According to DFT-PBEsol, vanadium dioxide (VO$_{2}$) (I4$_{1}$/amd) has a net magnetic moment μ of 0.33 Bohr magnetons per atom.

At the PBE0@PBE level, an isolated sheet of In$_{4}$Ga$_{2}$Se$_{5}$S (in-plane ε$_{xx}$ = ε$_{yy}$ = -0.75%) (remark: doubtful) shows an IP of 6.85 eV.

At the DFT (LDA) level, ordered Ga$_{0.5}$Al$_{0.5}$N (P3m1) (ε$_{biax}$ = +0.8% in the (0001) plane) shows a directional harmonic mean hole mass ⟨1/m$_{h}$*⟩⁻¹ of 0.751 m0, a ΔE vs. the undeformed cell of 1.913 meV/atom and a direction-averaged in-plane stress σ$_{ip}$ (positive for tension) of 3.544 GPa.

According to DFT-PBE, La$_{2}$ScTiO$_{6}$ (P4/mmm) (in the La$_{2}$ScAlO$_{6}$ lattice) has a net magnetic moment μ of 0.04 Bohr magnetons per atom.

At the PET-OMat-S (machine-learned potential) level, K2PtCl6-type Rb$_{2}$MoCl$_{6}$ shows a volume of 30.1 Å^3/atom.

According to DFT (LDA), W$_{2}$MoSi$_{4}$Ge$_{2}$ (C2) has a volume of 13.7 Å^3/atom.

At the RPBE level, nickel monosilicide (NiSi) (P6$_{3}$/mmc) (initially wurtzite) shows a density of states within about 0.2 eV of the Fermi energy of 0.560 states/eV per atom, an average Fermi velocity of 6.429 10⁵ m/s and an E − E(P213) of 431.9 meV/atom.

At the DFT-PBEsol level, ordered PbHf$_{0.5}$Ti$_{0.5}$O$_{3}$ (R3m) shows a lowest optical phonon frequency at Γ (imaginary shown as negative) of -65.23 cm^-1.

At the DFT-PBE level, ZnTiH$_{6}$ (Imma) shows a calculated energy band gap of 0.00 eV.

At the PET-OMat-S (machine-learned potential) level, TiMoRe$_{2}$ (Fm-3m) (ε$_{biax}$ = -1% in the (110) plane) shows a ΔE vs. the undeformed cell of 4.645 meV/atom and a direction-averaged in-plane stress σ$_{ip}$ (positive for tension) of -4.965 GPa.

At the DFT (r2SCAN) level, Sr$_{3}$NiV$_{2}$O$_{9}$ (P-3m1) shows a largest local spin magnetic moment μ$_{spin}$ of 1.660 μ_B.

At the WC level, cadmium selenide (CdSe) (P6$_{3}$mc) (in the CdS lattice) shows a calculated energy band gap of 0.76 eV. When unstrained CdSe (P63mc) is measured, the band gap is 1.7 eV (300 K).